{"compound": "In2RhZr3Hf3", "space_group": "P-62m", "method": "anisotropic Eliashberg theory in r2SCAN", "anisotropic Migdal–Eliashberg critical temperature Tc calculated with r²SCAN [K]": 6.1}
{"compound": "Y2ON", "space_group": "I4_1/amd", "method": "anisotropic Eliashberg theory in r2SCAN", "anisotropic Migdal–Eliashberg critical temperature Tc calculated with r²SCAN [K]": 1.0}
{"compound": "GaLa3", "space_group": "Pm-3m", "expt.": "superconducting temperature = 5.84 K (Cu3Au type)", "method": "anisotropic Eliashberg theory in r2SCAN", "anisotropic Migdal–Eliashberg critical temperature Tc calculated with r²SCAN [K]": 16.1}
{"compound": "Hf3Ge2", "space_group": "P4/mbm", "method": "anisotropic Eliashberg theory in r2SCAN", "anisotropic Migdal–Eliashberg critical temperature Tc calculated with r²SCAN [K]": 1.0}
{"compound": "TlPtPd2", "space_group": "I4/mmm", "method": "anisotropic Eliashberg theory in r2SCAN", "anisotropic Migdal–Eliashberg critical temperature Tc calculated with r²SCAN [K]": 0.0}
{"compound": "La10Dy2Al3Sn", "space_group": "Pm", "method": "anisotropic Eliashberg theory in r2SCAN", "anisotropic Migdal–Eliashberg critical temperature Tc calculated with r²SCAN [K]": 2.3}
{"compound": "AlMg2B6", "space_group": "P6/mmm", "method": "anisotropic Eliashberg theory in r2SCAN", "anisotropic Migdal–Eliashberg critical temperature Tc calculated with r²SCAN [K]": 32.9}
{"compound": "RhMgCaH6", "space_group": "F-43m", "method": "anisotropic Eliashberg theory in r2SCAN", "anisotropic Migdal–Eliashberg critical temperature Tc calculated with r²SCAN [K]": 40.5}
{"compound": "Sc2MoB6", "space_group": "P6/mmm", "method": "anisotropic Eliashberg theory in r2SCAN", "anisotropic Migdal–Eliashberg critical temperature Tc calculated with r²SCAN [K]": 0.0}
{"compound": "Ga3InTlCu", "space_group": "P4/nmm", "method": "anisotropic Eliashberg theory in r2SCAN", "anisotropic Migdal–Eliashberg critical temperature Tc calculated with r²SCAN [K]": 3.0}
{"compound": "Be2LiP2", "space_group": "P-3m1", "method": "anisotropic Eliashberg theory in r2SCAN", "anisotropic Migdal–Eliashberg critical temperature Tc calculated with r²SCAN [K]": 5.2}
{"compound": "ThLuNH3", "space_group": "P3m1", "method": "anisotropic Eliashberg theory in r2SCAN", "anisotropic Migdal–Eliashberg critical temperature Tc calculated with r²SCAN [K]": 25.0}
{"compound": "YScB4", "space_group": "P6/mmm", "method": "anisotropic Eliashberg theory in r2SCAN", "anisotropic Migdal–Eliashberg critical temperature Tc calculated with r²SCAN [K]": 0.6}
{"compound": "Re2NaO6", "space_group": "Fm-3m", "method": "anisotropic Eliashberg theory in r2SCAN", "anisotropic Migdal–Eliashberg critical temperature Tc calculated with r²SCAN [K]": 0.0}
{"compound": "Al2Mg2LiB10", "space_group": "P6/mmm", "method": "anisotropic Eliashberg theory in r2SCAN", "anisotropic Migdal–Eliashberg critical temperature Tc calculated with r²SCAN [K]": 17.0}
{"compound": "InTi7H4", "space_group": "P4/mmm", "method": "anisotropic Eliashberg theory in r2SCAN", "anisotropic Migdal–Eliashberg critical temperature Tc calculated with r²SCAN [K]": 0.7}
{"compound": "A15 niobium-three-tin", "space_group": "Pm-3n", "expt.": "superconducting temperature = 18.05 K (maximum reported value)", "method": "anisotropic Eliashberg theory in r2SCAN", "anisotropic Migdal–Eliashberg critical temperature Tc calculated with r²SCAN [K]": 22.9}
{"compound": "BeCuPt", "space_group": "Cmcm", "method": "anisotropic Eliashberg theory in r2SCAN", "anisotropic Migdal–Eliashberg critical temperature Tc calculated with r²SCAN [K]": 0.0}
{"compound": "IrMo", "space_group": "P4/mmm", "expt.": "IrMo (P63/mmc): superconducting temperature = 1.85 K (atomically disordered)", "method": "anisotropic Eliashberg theory in r2SCAN", "anisotropic Migdal–Eliashberg critical temperature Tc calculated with r²SCAN [K]": 0.4}
{"compound": "zirconium digermanide", "space_group": "Cmcm", "expt.": "superconducting temperature = 0.3 K (oC12 (ZrSi2))", "method": "anisotropic Eliashberg theory in r2SCAN", "anisotropic Migdal–Eliashberg critical temperature Tc calculated with r²SCAN [K]": 0.0}
{"compound": "Be3Ru", "space_group": "P6_3/mmc", "method": "anisotropic Eliashberg theory in r2SCAN", "anisotropic Migdal–Eliashberg critical temperature Tc calculated with r²SCAN [K]": 6.2}
{"compound": "Tc2ReTi", "space_group": "Fm-3m", "method": "anisotropic Eliashberg theory in r2SCAN", "anisotropic Migdal–Eliashberg critical temperature Tc calculated with r²SCAN [K]": 8.4}
{"compound": "TaGa3", "space_group": "I4/mmm", "method": "anisotropic Eliashberg theory in r2SCAN", "anisotropic Migdal–Eliashberg critical temperature Tc calculated with r²SCAN [K]": 0.0}
{"compound": "delta-yttrium(II) hydride", "space_group": "Fm-3m", "method": "anisotropic Eliashberg theory in r2SCAN", "anisotropic Migdal–Eliashberg critical temperature Tc calculated with r²SCAN [K]": 0.0}
{"compound": "AgTe2", "space_group": "Pa-3", "method": "anisotropic Eliashberg theory in r2SCAN", "anisotropic Migdal–Eliashberg critical temperature Tc calculated with r²SCAN [K]": 2.8}
{"compound": "Rh3DyB2", "space_group": "P6/mmm", "method": "anisotropic Eliashberg theory in r2SCAN", "anisotropic Migdal–Eliashberg critical temperature Tc calculated with r²SCAN [K]": 5.7}
{"compound": "CuNiSr2", "space_group": "P6_3/mmc", "method": "anisotropic Eliashberg theory in r2SCAN", "anisotropic Migdal–Eliashberg critical temperature Tc calculated with r²SCAN [K]": 0.0}
{"compound": "SrAuAl", "space_group": "P213", "method": "anisotropic Eliashberg theory in r2SCAN", "anisotropic Migdal–Eliashberg critical temperature Tc calculated with r²SCAN [K]": 0.0}
{"compound": "Mo2ZrScC4", "space_group": "P-3m1", "method": "anisotropic Eliashberg theory in r2SCAN", "anisotropic Migdal–Eliashberg critical temperature Tc calculated with r²SCAN [K]": 15.5}
{"compound": "SrPtAl2", "space_group": "Cmcm", "method": "anisotropic Eliashberg theory in r2SCAN", "anisotropic Migdal–Eliashberg critical temperature Tc calculated with r²SCAN [K]": 0.2}
{"compound": "RhBaH8", "space_group": "Fm-3m", "method": "anisotropic Eliashberg theory in r2SCAN", "anisotropic Migdal–Eliashberg critical temperature Tc calculated with r²SCAN [K]": 52.8}
{"compound": "Zn2ScGe", "space_group": "P4/mmm", "method": "anisotropic Eliashberg theory in r2SCAN", "anisotropic Migdal–Eliashberg critical temperature Tc calculated with r²SCAN [K]": 0.0}